Crystal & System & Functional & Remark & E(TS) − E(adsorbed reactants) [eV] & TS energy relative to isolated reactants [eV] & Reverse barrier height measured from the adsorbed product state [eV] & Effective barrier with desorption included (largest climb from any state to a later one along the reaction path) [eV] \\
\hline
α-cristobalite SiO2(101) at a hydroxyl coverage of 4.9 nm⁻² (one OH per silanol Si) & reaction Y-O-H* + SiH(NMe2)3 → Y-O-SiH(NMe2)2* + HNMe2 (next cycle's ligand exchange; following O-H* + YCp3 → O-Y(C5H5)2* + CpH and then O-Y(C5H5)2* + H2O → O-Y(C5H5)(OH)* + CpH and then O-Y(C5H5)(OH)* + H2O → O-Y(OH)2* + CpH; the grafted Y is bonded to three O and one OH of the surface), A_cell = 1.63 nm² & rev-vdW-DF2//r2SCAN+rVV10 & r2SCAN+rVV10 missed its lab check on barriers; a barrierless path may exist; a higher saddle may lie on the way; a surface group had already gained or lost an atom, unlike in the equation; the reference surface relaxed to a lower form; the starting fragment isn't quite the equation's & 1.15 & 0.02 & 1.08 & 1.15 \\